First-principles data

With r2SCAN+rVV10, we obtain for the band of the twist of CH2 bonded to C and Mo (mixed with the rock of CH3 bonded to C; one mode per cell) at the reacting site after the step O-MoCl4* + BEt3 → O-MoEtCl3* + BEt2Cl (earlier: MoCl5 binds at O-H and loses Cl as HCl) on α-cristobalite SiO2(101) slab bearing 4.9 single silanols (≡Si-OH) per square nanometer of surface (simulation cell of 1.6 nm²) (remark: the product may have lower forms) a band composition (share of the assigned motion) of 49 %.
With ωB97M-V//ωB97X-D3(BJ), we obtain for the reactant complex of the gas-phase protolysis SnCl2 + CH3CH(CH3)OH → Sn(CH3CH(CH3)O)Cl + HCl (S = 0) (remark: not checked against measurements) a H_rel (298 K, separated reactants as zero) of -80.7 kJ/mol.
Calculations on the band of the wag of H bonded to Mo and Si (the higher in wavenumber of 2 such; one mode per cell) at the reacting site before the step SiH2Cl* → SiH2* + Cl* (earlier: SiH2Cl2 dissociates at its bond to Cl) on pristine Mo(110) slab (simulation cell of 1.1 nm²) with rev-vdW-DF2 (remark: such values missed their lab check in r2SCAN+rVV10) yield a harmonic frequency ω of 550 1/cm.
With DFT (r2SCAN), we obtain for In-site Al neighboring In-site Si in c-In2O3 (charge +1, C1 symmetry, local vibrational mode: the 4th highest of 8 found about its light atoms, mainly a stretch of O-Si) (remark: its lab check passed, but had no case like this; the structure may be metastable in r2SCAN; the defect has a further local mode, which wasn't calculated) a Δω_harm (²⁸Si→³⁰Si at defect Si) of -4.9 1/cm and a harmonic isotopic shift on replacing ¹⁶O with ¹⁸O at a site 1.70 Å from the defect's Si of -12.3 1/cm.
With DD-PBE0 on HSE06 geometries, we obtain for Sn-site Ta neighboring Sn-site Zn in tetragonal rutile O2Sn (charge 0, spin 1/2, about Cs symmetry, nucleus: Sn with 6 O at 2.05 to 2.08 Å, 4.8 Å from the atom with the most spin, mean of 2 alike) a net unpaired spin inside the atomic Voronoi polyhedron of 0.000 electrons.
With HSE06//r2SCAN+rVV10, we obtain for GaN(10-10):NH2,H (one NH2 per top Ga, one H per top N) + 2.0 HF nm⁻² (cell area 0.99 nm²) a valence band maximum of the slab's upper half relative to vacuum of -6.18 eV and a CBM of the slab's upper half vs. vacuum of -2.39 eV.
Calculations on C on Ga's site with added H near the interface of Al2O3 on GaN(0001) (5.9 Å from the Al2O3/Ga-face GaN(0001) interface (interface 1), on the GaN side) with HISS (remark: one site in one model; the passivant doesn't stay bonded at the defect; not checked against measurements) yield an energy released on binding a free H atom, with the defect in charge state +2 both before and after of 4.50 eV, an energy released on binding a free H atom, with the defect in charge state +1 both before and after of 2.66 eV, an energy cost of removing the bound H as a free atom with the Fermi energy at the valence band edge Ev of GaN of 4.50 eV and an energy cost of removing the bound H as a free atom with EF at mid-gap of GaN of 3.23 eV.
With detailed balance with unit sticking on optB88-vdW//rev-vdW-DF2, we obtain for AlH2(N(CH3)2) adsorption on Al-terminated Ni2Al3(10-11) (remark: the same calculation in rev-vdW-DF2 missed its lab check on binding energies) a base-10 logarithm of the desorption rate constant in s⁻¹ at 200 °C of -10.0, a base-10 logarithm of the desorption rate constant in s⁻¹ at 300 °C of -5.2 and a base-10 logarithm of the desorption rate constant in s⁻¹ at 400 °C of -1.8.
With RPBE ΔSCF on r2SCAN+rVV10 geometries, we obtain for a surface Cu atom (bonded to H and 8 Cu; level with the adsorbate-free surface's top heavy atom; one of 4 alike) beside adsorbed atomic H on pristine copper (100) substrate (surface coverage 0.99 nm⁻²) a binding energy of the Cu 2p3/2 photoemission line (zero at the Fermi level, calibrated using one measured line) of 932.61 eV and a ΔEB(Cu 2p3/2) relative to the substrate line of -0.20 eV.
With rev-vdW-DF2, we obtain for Al–ligand bond scission on Al-terminated NiAl(100) (Al(CH3CH(CH2)CH3)F2* → AlF2* + CH3CH(CH2)CH3*) (remark: this method missed its lab check) a forward barrier Ea,fwd, referenced to the adsorbed reactant of 0.71 eV and a transition-state energy referenced to the vapour-phase reactant of -1.93 eV.
Calculations on Te-site O in Bi3SbTe6 in R-3m (ordered alloy, 6c site, 3 Bi neighbours at a mean 3.07 Å, most favourable growth conditions, Δμ_O = -2.2 eV and Δμ_Te = 0 eV relative to the elements) with r2SCAN+rVV10 with HSE06 band edges (remark: a lower state may be missing; the defect may not keep this charge in a larger cell; not checked against measurements) yield a formation energy (charge -2, Fermi level at VBM) of 3.37 eV.
With rev-vdW-DF2, we obtain for the reaction Ru(dmbd)(CO)3* → Ru(dmbd)(CO)2* + CO* on Al-terminated RuAl(100) precovered with 1.9 CH3CH(CH2)CH3 per nm² (1.61 nm² cell, dmbd: 2,3-dimethylbutadiene) (remark: this method missed its lab check on clean surfaces' barriers; the saddle has no imaginary mode on a rigid slab) a forward barrier Ea,fwd, referenced to the adsorbed reactant of 0.57 eV and a transition-state energy relative to that on the clean surface, both referenced to the gas phase of -0.32 eV.
With PBE0-D3(BJ) on r2SCAN+rVV10 geometries, we obtain for the reaction Al-N + H2S → Al-SH + H-N of one molecule with one Al-N bond in amorphous-phase AlN (averaged over 3 representative bonds) (remark: the same calculation in r2SCAN+rVV10 missed its lab check on reaction energies; a learned potential made the glass; the search is unsure in glasses with a metal; many such bonds gave no path; at some sites the attacked bond doesn't fully break) a ΔEr with respect to the isolated gas molecule and the empty glass host (exothermic if < 0) of 3.17 eV.
With LAK on r2SCAN geometries, we obtain for an In atom (bonded to 6 O at 2.13 to 2.26 Å) in amorphous In-Zn-O with In:Zn = 2:1 (no defects, quench #3) (remark: such values missed their lab check, which had only other elements; a learned potential made the glass; the sign means little, as η is near 1) a ¹¹⁵In quadrupolar coupling constant C_Q of -89 MHz.
With optB88-vdW//rev-vdW-DF2, we obtain for the surface reaction WOF4(ad) → WOF3(ad) + F(ad) on the Si termination of tetragonal WSi2(112) in the presence of preadsorbed Si (14.5 atoms per nm²) (A = 1.24 nm²) (remark: the same calculation in rev-vdW-DF2 missed its lab check on clean surfaces' barriers; the search may have missed a lower arrangement of the layer) a transition-state energy referenced to the vapour-phase reactant of -0.49 eV.
Calculations on a Ga atom (bonded to 4 O; 3.53 Å from the defect) at an O vacancy (charge +2; the missing O was bonded to 4 In; nearest metals In at 2.2 Å, In at 2.5 Å, In at 2.6 Å, In at 2.7 Å and In at 3.1 Å) in amorphous In-Ga-Zn oxide (In:Ga:Zn = 3:1:1) with LAK on r2SCAN geometries (remark: such values missed their lab check; a learned potential made the glass; the sign means little, as η is near 1) yield a ⁷¹Ga C_Q of -15.0 MHz.
With TASK on r2SCAN geometries, we obtain for Pmc21 MgZnO2 doped with 1.3×10^21 cm^-3 Hf on Mg sites (6.25% substitution) (ordered alloy supercell, periodic charge-neutral doping, pristine r2SCAN lattice constants, SOC not included) (remark: not checked against measurements) a carrier group velocity at the Fermi surface divided by that of the pristine host band, corrected for the array's zone folding of 1, a Fermi-surface spectral weight of the unfolded band of 87 %, a proportion of the band's wavefunction weight on Hf sites at E = EF of 3.2 % and a site-projected band weight at the Fermi surface (replaced atom, before doping) of 0.4 %.
Calculations on Se-doped 3C-SiC (F-43m) with 3.12% of the C sites substituted (1.5×10²¹ cm⁻³) (periodically repeated neutral dopants, lattice constants fixed at the undoped r2SCAN values, no SOC) with LAK on r2SCAN geometries (remark: not checked against measurements) yield a Fermi energy measured from the bottom of the conduction band in the dopant-free host with as many added electrons and a uniform neutralizing background of 0.952 eV.
With hybrid DFT (HSE06), we obtain for Hf-site Mg neighboring Hf-site W in m-HfO2 (charge +1, spin 1/2, about C1 symmetry, nucleus: O with 3 Hf at 2.03 to 2.14 Å, 2.79 Å from the atom with the most spin) (remark: this charge is never the stable one) an oxygen-17 hyperfine interaction tensor eigenvalue closest to zero of -0.34 MHz, an oxygen-17 hyperfine interaction tensor eigenvalue with the middle absolute value of -0.66 MHz, a ¹⁷O principal hyperfine coupling constant (largest in magnitude) of -20.5 MHz and a core-polarisation term of the isotropic ¹⁷O HFCC of 5.46 MHz.
With RPBE at r2SCAN's lattice, we obtain for Hf-site Mg in ordered Hf0.5Zr0.5O2 in Pc (polar orthorhombic phase, alternating Hf and Zr (001) layers, charge state -2, C1 symmetry) a mean Mg–O distance (defect Mg to 3 O neighbours) of 2.112 angstrom.
With DFT (r2SCAN), we obtain for an O atom (bonded to 3 In and 1 Ga; 3.08 Å from the defect) at an O vacancy with one H 2.3 Å away (charge -1; as H on metal; the missing O was bonded to 2 In and 2 Ga; the metals nearest to the vacant site are In at 1.8 Å, Ga at 2.2 Å, In at 2.4 Å, Ga at 2.4 Å and In at 2.8 Å) in a-In–Ga–Zn–O with cation ratio In:Ga:Zn = 3:2:1 (remark: not checked against measurements; a learned potential made the glass; metals trap two of the electrons, and in HSE06 such forms are almost never as stable as charge +1; without the cell's charged background, about 0.2 eV higher per unit of positive charge; with the core hole its sign may differ) an O 1s XPS binding energy shift (initial-state approximation) referenced to the mean of all O sites in the defect-free film of 0.20 eV and an initial-state O 1s core-level binding energy shift relative to the same atom in the defect-free structure of 0.12 eV.
Calculations on the gas-phase addition WOF4 + Si2H6 → W(SiH3O)(SiH3)F4 with transition-state theory with Eckart tunneling on ωB97M-V//ωB97X-D3(BJ) (ωB97X-V for some structures) (remark: not checked against measurements; may be far slower at low pressure) yield a log10 of the fraction of collisions leading to reaction at 100 °C (high-pressure limit) of -27.5, a log10 of the fraction of collisions leading to reaction at 200 °C (high-pressure limit) of -22.7, a log10 of the fraction of collisions leading to reaction at 300 °C (high-pressure limit) of -19.6 and a log10 of the fraction of collisions leading to reaction at 400 °C (high-pressure limit) of -17.4.
Calculations on interstitial N at the coincidence interface of B20 CoSi(001) with O-terminated α-quartz SiO2(0001) (A = 1.54 nm² per solute, coincidence lattice of 8:7 surface meshes, azimuthal rotation 0°, SiO2 strained by 2.9% and 1.8%) with DFT (r2SCAN) (remark: this method missed its lab check; an idealized interface, with no sites tried inside the SiO2; the partner has distorted; r2SCAN probably overstates its magnetism; the host has moments that may be an artifact; the interface was relaxed in a higher electronic state; the fracture surfaces are metastable; the conductor would break within itself first; the bare oxygen-rich face may have a lower form) yield a free-surface minus interface segregation energy per solute atom (Rice-Wang, negative = embrittling), with the solute on the CoSi fracture surface of -0.35 eV and a change in work of separation per unit area, solute on the CoSi fracture surface of -0.04 J/m2.
Calculations on gaseous Mn(iPr-amd) (name: (N,N'-diisopropylacetamidinato)manganese) with G0W0@ωB97X-D3(BJ)//ωB97X-D3(BJ) (remark: not checked against measurements) yield a binding energy of the occupied level numbered 7 from the HOMO, degenerate sets counted once of 10.9 eV, a binding energy of the occupied level numbered 8 from the HOMO, degenerate sets counted once of 11.2 eV, a binding energy of the occupied level numbered 9 from the HOMO, degenerate sets counted once of 11.7 eV, a binding energy of the occupied level numbered 10 from the HOMO, degenerate sets counted once of 11.9 eV, a binding energy of the occupied level numbered 11 from the HOMO, degenerate sets counted once of 12.1 eV and a binding energy of the occupied level numbered 12 from the HOMO, degenerate sets counted once of 12.1 eV.